Simulation summary

compound	space group	method	result
BaMgPdZn intermetallic	R3m	r²SCAN	nearest-neighbour Mg–Pd distance 2.68 Å; nearest-neighbour Mg–Zn distance 2.74 Å; nearest-neighbour Ba–Pd distance 3.15 Å
NiRuAs (nickel ruthenium arsenide)	F-43m	r²SCAN	average volume of nickel atoms by Bader partitioning 11.8 Å^3; average volume of ruthenium atoms by Bader partitioning 16.7 Å^3; average volume of arsenic atoms by Bader partitioning 14.3 Å^3
CmTc2O8	Fm-3m	r²SCAN	nearest-neighbour Tc–O distance 1.73 Å; nearest-neighbour distance d(Cm–O) 2.42 Å
Ca2Pt2Au intermetallic	C2/c	r²SCAN	Pt 5d electron count per atom (filled states) 9.4; Pt 5d-band center vs. EF (occupied states) -2.84 eV; Au 5d electron count per atom (filled states) 9.8; Au 5d-band center vs. EF (occupied states) -4.59 eV
Sc2Ga intermetallic	P63/mmc	r²SCAN	bulk modulus K 78 GPa
Y3Pt3Al8 intermetallic	C2/m	r²SCAN	stiffness matrix element C44 77.3 GPa; stiffness matrix element C55 43.8 GPa; stiffness matrix element C66 61.2 GPa; stiffness matrix element C15 -14.6 GPa; stiffness matrix element C25 -21.2 GPa; stiffness matrix element C35 17.0 GPa
LuRu	Pm-3m	r²SCAN	Lu 5d electron count per atom (filled states) 2.1; Lu 5d-band center vs. EF (occupied states) -1.93 eV; Lu 4f electron count per atom (filled states) 14; Lu 4f-band center vs. EF (occupied states) -3.57 eV; Ru 4d electron count per atom (filled states) 7.5; Ru 4d-band center vs. EF (occupied states) -1.47 eV
TlSrMnCl5	C2/c	r2SCAN+U+rVV10	net magnetization 0.00 Bohr magnetons per atom
Sr2PtZn4Ge3 (strontium platinum zinc germanide)	P-4m2	r²SCAN	perceptual lightness L* 76; a* value 4; color parameter b* -5; C*ab 7
PdBi2 intermetallic	Fm-3m	r2SCAN+rVV10	interband contribution to ε2 at 0.5 eV 131; interband contribution to ε2 at 0.75 eV 88; interband contribution to ε2 at 1 eV 32; interband contribution to ε2 at 1.25 eV 18; interband contribution to ε2 at 1.5 eV 15; interband contribution to ε2 at 2 eV 22
V2O3F	Cmcm	r2SCAN+U shifted to the HSE06 gap	refractive index along the a axis at 589 nm 2.54; real part of the refractive index for E ∥ b at 589 nm 2.40; index of refraction along c at a wavelength of 589 nm 2.47
Ta4SeS	P4mm	r2SCAN+rVV10	Ta 5d projected DOS at the Fermi level (states/eV per Ta atom) 0.76; Se 4p projected DOS at the Fermi level (states/eV per Se atom) 0.11; S 3p projected DOS at the Fermi level (states/eV per S atom) 0.12
CaY2Mg6	P6/mmm	r²SCAN	resistivity–mean free path product along the worst axis 20.3 ×10⁻¹⁶ Ω m²; transport spin polarization Pt 5 %
TaVRu intermetallic	I4mm	r²SCAN	⟨q_Bader⟩(Ta) 0.54 e; ⟨q_Bader⟩(V) 0.71 e; ⟨q_Bader⟩(Ru) -1.25 e
MgRh3Al2 intermetallic	P-3m1	r²SCAN	⟨q_Bader⟩(Mg) 1.61 e; ⟨q_Bader⟩(Rh) -1.85 e; ⟨q_Bader⟩(Al) 1.98 e
Ce4GaSbS9	Aea2	r²SCAN	net magnetization 0.27 Bohr magnetons per atom